Simulation summary

AuKSe2 (P4/mbm, no. 127), (100) biaxial strain, ε = -3% by r2SCAN -> ε(0) 9
beta-Ge3N4 (P63/m), at 15 GPa by PBEsol -> ε(0) 11 [measured: Ge3N4 (phase not stated): static permittivity 6.5 (film)]
Cs2SeI4 (I4/mmm, no. 139), (001) biaxial strain, ε = -3% by PBEsol -> ε(0) 8
AuAg2RbS2 (C2/m, no. 12), (010) biaxial strain, ε = +0.8% by PBEsol -> ε(0) 9
In2GaAlP4 (Cm), -3.6% biaxial strain in the (100) plane, other dimensions held by PBEsol (remark: doubtful) -> ε(0) 12
NaLiIn2Se4 (I-4), on the lattice of NaLiGa2Se4 by r2SCAN -> ε(0) 8
ordered Al1.5In0.5S3 (Cm, no. 8), (001) biaxial strain, ε = +3% by r2SCAN+D4 -> ε(0) 7
ordered Zr0.75Ti0.25O2 (P-43m, no. 215), (001) biaxial strain, ε = +0.8% by r2SCAN -> ε(0) 30